Calculated properties

compound & symmetry & case & functional & remark & result \\
\hline
α-AlF3(11-20) & - & reaction Al* + 3 F* + 3 SiCl4(g) → Al vacancy + AlCl3(g) + 3 SiFCl3(g) at a top Al atom (originally bonded to 5 F), 1.39 nm² cell & ωB97M-V//r2SCAN+rVV10 & r2SCAN+rVV10 missed its lab check on which materials etch & overall reaction energy per atom removed 3.15 eV \\
c-C5H5(a) + O(a) → c-[CCHCHCHCH](a) + OH(a) on Ru(10-11) & - & - & rev-vdW-DF2 & this method missed its lab check & activation barrier with respect to the separately adsorbed reactants 1.48 eV \\
Zn(C2H5)2 on bare Co(0001) & - & coverage 0.68 per nm², intact & r2SCAN+rVV10 & at best metastable, as a reacted form is lower in r2SCAN+rVV10 & surface deformation energy 0.46 eV; adsorbate strain energy (distortion/interaction analysis) 1.37 eV; interaction energy of the deformed adsorbate and surface -3.30 eV; adsorption energy contribution from nonlocal vdW correlation -0.54 eV \\
Ga$_2$O$_3$ in the amorphous state & - & Ga atom (bonded to 5 O; 2.80 Å from the defect) at interstitial H (charge -1; as H on metal; nearest metals Ga at 1.6 Å, Ga at 2.1 Å, Ga at 2.8 Å, Ga at 2.8 Å and Ga at 3.5 Å) & LAK on r2SCAN geometries & such values missed their lab check; a learned potential made the glass; usually not the lowest form at this charge & ⁷¹Ga QCC (C_Q) -16.5 MHz \\
*BH$_2$Cl → *BHCl + *H over Rh(111) & - & - & harmonic transition-state theory on optB88-vdW//rev-vdW-DF2 & the same calculation in rev-vdW-DF2 missed its lab check on barriers; no saddle was found on the path; further bonds break past the saddle & lg(k$_{fwd}$/s⁻¹) at 200 °C 11.4; lg(k$_{fwd}$/s⁻¹) at 300 °C 11.8; lg(k$_{fwd}$/s⁻¹) at 400 °C 12.1; common logarithm of the reaction probability per molecule striking the surface from the gas at 300 °C 0.0 \\
diamond cubic Si & Fd-3m & Zn on Si's site next to interstitial H, charge 0, spin 1/2, about C1 symmetry, nucleus: Si with 3 Si at 2.32 to 2.36 Å and 1 Zn at 2.37 Å, 4.0 Å from the atom with the most spin & HSE & probably depends on the cell's size & atomic spin population (Voronoi partitioning) 0.133 electrons; N$_s$↑ − N$_s$↓ in the atom's PAW sphere 0.005 electrons; spin-up minus spin-down p occupation in the atom's PAW sphere 0.057 electrons; d-orbital spin population in the atom's PAW sphere 0.002 electrons \\
a-Si$_3$N$_4$ slab terminated by NH$_2$ (4.3 nm⁻²) and NH (4.3 nm⁻²) & - & SiH3(NSi2H6) adsorbed, 1.16 nm² cell, gas at 10 Pa & transition-state theory on HSE06-D3(BJ)//r2SCAN+rVV10 & not checked against measurements; one patch of a glass that a learned potential made; the slab has a lower form & log10(θ) at adsorption-desorption equilibrium for the intact molecule, 250 °C, reactions ignored -5.4 \\
bare RuAl(110) & - & Si atom (bonded to N and 3 C) of intact adsorbed SiMe3(NMe2), coverage 1.00 per nm² & r2SCAN on r2SCAN+rVV10 geometries & the hole is probably overscreened in this small cell & Bader charge of Si with the core hole (hole charge included) 2.02 e; Bader electrons gained by the adsorbate upon core-hole creation (overestimates the charge transfer) 0.40 \\